Simulation summary

* α-AlF3(01-12), six-coordinated site, ligand transfer F* + Al(C2H5)3 → C2H5* + AlF(C2H5)2, which hands C2H5 to a top Al atom (originally bonded to 6 F), surface unit cell of 1.92 nm²: rev-vdW-DF2//r²SCAN+rVV10 (remark: not checked against measurements) E(most strongly bound state found) − E(separated reactants) -1.91 eV
* HfF4(100), ligand transfer F* + Sn(acac)2 → acac* + SnF(acac), which hands acac to a top Hf atom (originally bonded to 6 F), 1.52 nm² cell: HSE06-D3(BJ)//r²SCAN+rVV10 (remark: not checked against measurements) E(most strongly bound state found) − E(separated reactants) -3.02 eV, reaction energy from the most strongly bound state found to the separated products 1.64 eV